formula	symmetry	case	functional	remark	result
ordered Hf0.5Zr0.5O2	Pc, monoclinic	chromium substitutional on hafnium, μ_tot(q = +1) = 1 μB, μ_tot(q = 0) = 2 μB	r2SCAN	such values missed their lab check	effective phonon energy ħΩ in charge state +1, along the +1/0 configuration coordinate 30 meV; E_rel (q = 0, from the q = +1 geometry) 1.12 eV; Huang-Rhys parameter for charge state 0, from the relaxed geometry of charge state +1 32; effective phonon energy ħΩ in charge state 0, along the +1/0 configuration coordinate 29 meV; 0 K emission peak width (FWHM) for capture of a CBM electron by the +1 charge state 0.53 eV
β-Si3N4(0001) with surface densities of 6.0 nm⁻² for NH2 and 6.0 nm⁻² for NH	-	gain peak (mostly the antisymmetric Si-N stretch of N bonded to Hf and two Si) in the infrared difference spectrum (after less before, reacting groups only, field normal to the surface, 20 cm-1 line width) of the step N-H* + N-Hf(NH2)3* → (N)2Hf(NH2)2* + NH3 (earlier: HfCl4 binds at N-H and loses Cl as HCl, then NH3 replaces the grafted group's Cl with NH2, releasing HCl (three times)), 1.5 nm² surface cell	r2SCAN+rVV10	such values missed their lab check in r2SCAN+rVV10; the product may have lower forms	harmonic wavenumber 1128 cm⁻¹
OH-terminated α-cristobalite SiO2(101) with 4.9 OH nm⁻² as single silanols	-	reaction O-H* + Ta(NtBu)(NMe2)3 → O-Ta(NtBu)(NMe2)2* + HNMe2 (first ligand exchange), cell area 1.63 nm²	RPBE//r2SCAN+rVV10	not checked against measurements	energy of adsorption of the unreacted species (exothermic taken as negative) 0.23 eV; reaction energy from separated reactants to separated products -0.61 eV; ΔE_rxn (separated reactants → separated products, best site found) -0.57 eV; net energy change for adsorption plus surface reaction, starting from separated reactants and excluding product desorption -0.35 eV; desorption energy of the gaseous byproduct -0.26 eV
bixbyite Y2O3	-	nitrogen–nitrogen defect pair (N(O)–N(O)), charge +2, spin 1, about C2 symmetry, nucleus: O with 4 Y at 2.17 to 2.36 Å, 4.66 Å from the atom with the most spin, mean of 2 alike	r2SCAN on HSE06 geometries	in a test radical the isotropic part was over 25% off the all-electron value	¹⁷O A_iso -1.31 MHz; axial component of the ¹⁷O hyperfine tensor, (A∥ − A_iso)/2 -0.46 MHz
gas-phase dissociation Hf(NHMe)(NMe2)3 → Hf(NHMe)(NMe2)2 + NMe2	-	-	PBE0-D3(BJ)//ωB97X-D3(BJ)	not checked against measurements	bond dissociation energy at 0 K 3.90 eV
the aqueous cleavage of the Ge-Si bond of Ge(SiH3)3-SiH3 (a cluster model of SiGe) by OH⁻ with N(CH3)4⁺	-	3 further explicit waters, etchant at 1 mol/L, its parts already together, direct path with no adduct	ωB97M-V/C-PCM//B3LYP-D4	this method missed its lab check; ωB97M-V's barriers for Ge and SiGe are far above those from measured etch rates	Δ‡G at 25 °C (greatest increase from the reactants or any preceding local minimum) 125.3 kJ mol⁻¹; log10 of the per-bond transition state theory rate in s⁻¹ at 25 °C with 1 M preformed etchant complex -9.2
yttrium and hydrogen co-doped monoclinic ZrO2 (P21/c) with cation-site and anion-site dopant fractions of 3.12% and 1.56% respectively	-	no applied stress, one SQS realization with cell contents Zr31YO63H	HSE06 on r2SCAN+rVV10 geometries	not checked against measurements	E − E_Pca2_1 -60.1 meV per formula unit
Na interstitial in a-Ru50Ti50	-	relaxed from the largest voids, site-averaged	RPBE on r2SCAN geometries	not checked against measurements; a learned potential made the glass	E_sol vs. bulk Na 2.67 eV; solution energy at the transition state of the lowest-barrier hop (bulk Na reference) 3.36 eV
amorphous gallium-zinc oxide (5:1 Ga:Zn)	-	O atom (bonded to 2 Ga and 2 Zn; to 2 Ga and 1 Zn without the defect; 2.56 Å from the defect) at an O vacancy holding one H (charge -1; as H on metal; the missing O was bonded to 2 Ga and 1 Zn; nearest metals Ga at 1.4 Å, Ga at 1.8 Å, Zn at 2.8 Å, Ga at 3.2 Å and Ga at 3.3 Å)	r2SCAN	not checked against measurements; a learned potential made the glass; metals trap two of the electrons; without the cell's charged background, about 0.2 eV higher per unit of positive charge; with the core hole its sign may differ	initial-state contribution to the O 1s binding energy shift from the average over O atoms in the defect-free film 0.16 eV; initial-state O 1s core-level binding energy shift relative to the same atom in the defect-free structure 0.43 eV
the gas-phase protolysis Al(CH3O)2(CH3) + CH3OH → Al(CH3O)3 + CH4	-	-	ωB97M-V//ωB97X-D3(BJ)	-	enthalpy change from reactants to products at 298 K -125.4 kJ mol⁻¹; reaction Gibbs free energy (T = 100 °C, p = 1 bar) -111.3 kJ mol⁻¹; reaction Gibbs free energy (T = 200 °C, p = 1 bar) -106.9 kJ mol⁻¹; reaction Gibbs free energy (T = 300 °C, p = 1 bar) -102.4 kJ mol⁻¹; reaction Gibbs free energy (T = 400 °C, p = 1 bar) -97.6 kJ mol⁻¹
reconstructed, initially unterminated m-HfO2(001) with 2 F substituting for each O (0.9 per nm²)	-	recoil ejection of HfF from the surface, outward kick normal to the surface on all of HfF including shared ligands, 6 Hf-O and 1 F-Hf bonds to the surface, Hf 1.42 Å below the highest atom, A = 1.06 nm², T = 0 K	r2SCAN	-	average QTAIM charge of the O atoms directly bonded to it before the impulse -1.28 e
cubic Sc2O3	Ia-3, cubic	aluminum–vacancy defect pair (Al(Sc)–V(Sc)), minimum-energy configuration at every charge state	HSE06	not checked against measurements	relaxation volume in charge state 0 -4.2 Å^3
amorphous In-Ga-Zn oxide (In:Ga:Zn = 3:1:1)	-	O atom (of a hydroxyl; neighbours Ga at 1.93 Å (which has 3 O), In at 2.27 Å (6 O), Zn at 2.28 Å (5 O); H at 1.004 Å; 1.0 Å from the defect) at interstitial H (charge -1; as a hydroxyl; nearest metals Zn at 2.5 Å, In at 2.6 Å, In at 2.6 Å, Ga at 2.6 Å and In at 2.9 Å)	r2SCAN	not checked against measurements; a learned potential made the glass; metals trap two of the electrons, and in HSE06 such forms are almost never as stable as charge +1; includes a lasting rearrangement of the glass; without the cell's charged background, about 0.2 eV higher per unit of positive charge; with the core hole its sign may differ	initial-state contribution to the O 1s binding energy shift from the average over O atoms in the defect-free film 0.38 eV; initial-state O 1s core-level binding energy shift relative to the same atom in the defect-free structure 0.53 eV
clean Ni(111) surface	-	surface Ni atom (bonded to H and 9 Ni; level with the adsorbate-free surface's top heavy atom; one of 2 alike) beside the adsorbed product of the step N2H4 → NHNH2* + H* (N2H4 dissociates at a bond to H), surface coverage 1.20 nm⁻²	r2SCAN+rVV10	the product may have lower forms	d_Ni-H 1.69 angstrom; shortest Ni–Ni bond length 2.40 angstrom; upper end of the Ni–Ni bond-length range 2.48 angstrom
amorphous In-Ga oxide (In:Ga = 1:1)	-	O atom (neighbours In at 2.06 Å (which has 5 O), In at 2.06 Å (5 O), In at 2.11 Å (6 O); 2.77 Å from the defect) at an O vacancy (charge 0; the missing O was bonded to 3 In and 1 Ga; nearest metals Ga at 1.5 Å, In at 2.0 Å, In at 2.4 Å, In at 2.5 Å and Ga at 3.5 Å)	LAK with a full core hole on r2SCAN geometries	such values missed their lab check; a learned potential made the glass	E_onset(with defect) − E_onset(without defect) for the same atom's O K-edge absorption 0.00 eV; E_centroid(with defect) − E_centroid(without defect) for the same atom's O K-edge absorption -0.04 eV
HfSiO4	I41/amd	P on Si's site next to Y on Hf's site, charge 0, C2v symmetry	r2SCAN	-	interatomic distance d_P–O from the defect P, averaged over 4 adjacent O atoms 1.537 angstrom; total spin moment m_spin 0 μB
amorphous indium-zinc oxide (1:2 In:Zn)	-	Zn atom (bonded to 4 O at 1.90 to 2.01 Å), melt-quench model no. 3, without defects	r2SCAN	such values missed their lab check; a learned potential made the glass	nuclear quadrupole coupling constant C_Q of ⁶⁷Zn -16.9 MHz; asymmetry parameter of the nuclear quadrupole interaction 0.78
monolayer of ZrSe2 atop a polar Al2Se3 monolayer isostructural with α-In2Se3	-	(1×1) on (1×1), polar sheet strained to be commensurate, on flipping its out-of-plane polarisation from away to towards ZrSe2	r2SCAN+rVV10	not checked against measurements; rough, as the gap is nearly or fully closed	ΔE 0.45 meV Å⁻²; change in the electrostatic potential jump across the slab (upper minus lower vacuum) 3.720 V; valence-band offset shift Δ[E_v(ZrSe2) − E_v(polar layer)] -1.828 eV; CBO change (ZrSe2 minus polar layer) -1.759 eV; relative electrostatic potential shift ΔV_avg (ZrSe2 atomic-site average minus polar-layer atomic-site average) 1.810 V
amorphous indium-zinc oxide (5:1 In:Zn)	-	In atom (bonded to 5 O; 3.98 Å from the defect) at an O vacancy holding one H (charge -1; as H on metal; the missing O was bonded to 3 In; nearest metals In at 1.7 Å, In at 2.0 Å, In at 2.3 Å, In at 2.9 Å and Zn at 3.4 Å)	r2SCAN	not checked against measurements; a learned potential made the glass; the structure isn't a minimum in HSE06; it may ionize in a larger cell; metals trap two of the electrons, and in HSE06 such forms are almost never as stable as charge +1; without the cell's charged background, about 0.2 eV higher per unit of positive charge; with the core hole its sign may differ	initial-state contribution to the In 1s binding energy shift from the average over In atoms in the defect-free film -0.13 eV; initial-state In 1s core-level binding energy shift relative to the same atom in the defect-free structure 0.13 eV
amorphous indium-gallium oxide (1:5 In:Ga)	-	O atom (neighbours Ga at 1.77 Å (which has 4 O), Ga at 1.78 Å (4 O); 2.34 Å from the defect) at interstitial H (charge -1; as H on metal; nearest metals In at 1.7 Å, Ga at 2.3 Å, Ga at 2.7 Å, Ga at 2.9 Å and Ga at 3.0 Å)	r2SCAN	such values missed their lab check; a learned potential made the glass; usually not the lowest form at this charge; includes a lasting rearrangement of the glass; the sign means little, as η is near 1	¹⁷O quadrupole coupling constant (C_Q) 4.76 MHz; asymmetry parameter of the nuclear quadrupole interaction 0.96
H-occupied O vacancy in amorphous In-Sn oxide with In:Sn = 5:1	-	site-averaged, E_F at the CBM, relative to ½O2 and ½H2	HSE06 (relaxed in HSE06)	a learned potential made the glass; not checked against measurements	energy required to form the defect in charge state +1 2.48 eV
Si2 Ta1	P6_222, hexagonal	hydrogen interstitial, ground-state configuration, H adjacent to 2 Si and 2 Ta, H2 gas as the H reservoir	PBEsol on rescaled r2SCAN geometries	not checked against measurements	solution energy E_sol excluding zero-point energy 0.79 eV; solution energy including r2SCAN zero-point energy 0.86 eV
ZrCl4 on GaN(10-10) with each top-layer Ga capped by one F and each top-layer N by one H	-	non-dissociative adsorption, θ = 1.01 nm⁻²	rev-vdW-DF2//r2SCAN+rVV10	not checked against measurements; at best metastable, as a reacted form is lower in r2SCAN+rVV10	energy of adsorption, negative when adsorption is favorable -1.32 eV
Mo	Im-3m, cubic	brittle cleavage along a (100) sheet of Se solutes occupying Mo lattice sites, Γ_Se = 2.52 nm⁻² (1 per 4 primitive 2D cells), cell charge q = 0, cleaved between atomic planes spaced by 1.58 Å	PBEsol on rescaled r2SCAN geometries	not checked against measurements; may be of another magnetic state	relaxed cleavage energy (sum over both faces) 5.91 J/m^2